Simulation summary

interstitial H in a non-crystalline In-Si-Zn mixed oxide (In:Si:Zn = 3:1:2 by moles of metal) (18 sampled sites that can trap electrons, Fermi level at the conduction band minimum) was studied in r²SCAN (remark: a learned potential made the glass; not checked against measurements), where its fraction of sites with stable charge state +1 equals 100 %.
Within HSE, an O vacancy holding one H in amorphous In-Si oxide (In:Si = 14:1) (9 sampled sites that can trap electrons, Fermi level at the conduction band minimum) (remark: a learned potential made the glass; not checked against measurements) is found to have a fraction of sites with stable charge state +1 of 100 %.